Calculated properties

formula & space group & method & remark & theoretical band gap E$_{g}$ [eV] \\
\hline
orthorhombic CeTbAgS$_{4}$ & Imma & HSE06 & 4f levels left out & 2.0 \\